First-principles data

Within r2SCAN+rVV10 shifted to the HSE06 gap, NaAgPuBr6 (P-31c) is found to have a calculated absorption threshold measured from the band-gap energy of 0.12 eV, a photon energy hν at the 10 per micron onset of direct absorption of 2.06 eV, a direct absorption coefficient at 589 nm of 15 per μm and a theoretical maximum power conversion efficiency of a 0.5 μm thick solar cell from direct absorption of 27.0 %. Within r2SCAN+rVV10 shifted to the HSE06 gap, Zr2BrCl3 (P-6m2) is found to have a calculated absorption threshold measured from the band-gap energy of 0.91 eV, a photon energy hν at the 10 per micron onset of direct absorption of 1.98 eV and a theoretical maximum power conversion efficiency of a 0.5 μm thick solar cell from direct absorption of 10.4 %. Within r2SCAN+rVV10 shifted to the HSE06 gap, BaSr2Sb2 (P-3m1) is found to have a calculated absorption threshold measured from the band-gap energy of 0.48 eV, a photon energy hν at the 10 per micron onset of direct absorption of 2.36 eV, a direct absorption coefficient at 589 nm of 0.00 per μm and a theoretical maximum power conversion efficiency of a 0.5 μm thick solar cell from direct absorption of 14.5 %. BaRuZnH6 (P312) was studied in r2SCAN shifted to the HSE06 gap, where its calculated absorption threshold measured from the band-gap energy equals 0.49 eV, its photon energy hν at the 10 per micron onset of direct absorption equals 3.56 eV, its direct absorption coefficient at 589 nm equals 0.00 per μm and its theoretical maximum power conversion efficiency of a 0.5 μm thick solar cell from direct absorption equals 9.9 %. Cs2NaCrO4 (P2_1) was studied in r2SCAN+U shifted to the HSE06 gap, where its calculated absorption threshold measured from the band-gap energy equals 0.10 eV, its photon energy hν at the 10 per micron onset of direct absorption equals 2.52 eV, its direct absorption coefficient at 589 nm equals 0.00 per μm and its theoretical maximum power conversion efficiency of a 0.5 μm thick solar cell from direct absorption equals 3.6 %. MgZnW2N4 (P-3m1) was studied in r2SCAN shifted to the HSE06 gap, where its calculated absorption threshold measured from the band-gap energy equals 1.31 eV, its photon energy hν at the 10 per micron onset of direct absorption equals 3.05 eV, its direct absorption coefficient at 589 nm equals 0.00 per μm and its theoretical maximum power conversion efficiency of a 0.5 μm thick solar cell from direct absorption equals 4.0 %. RbKFe2S4 (C2) was studied in r2SCAN+rVV10 shifted to the HSE06 gap, where its calculated absorption threshold measured from the band-gap energy equals 0.18 eV, its photon energy hν at the 10 per micron onset of direct absorption equals 3.00 eV, its direct absorption coefficient at 589 nm equals 0.00 per μm and its theoretical maximum power conversion efficiency of a 0.5 μm thick solar cell from direct absorption equals 9.1 %. Within r2SCAN+U shifted to the HSE06 gap, ZnCr2PaO8 (F222) is found to have a calculated absorption threshold measured from the band-gap energy of 0.06 eV, a photon energy hν at the 10 per micron onset of direct absorption of 2.20 eV, a direct absorption coefficient at 589 nm of 0.00 per μm and a theoretical maximum power conversion efficiency of a 0.5 μm thick solar cell from direct absorption of 17.9 %.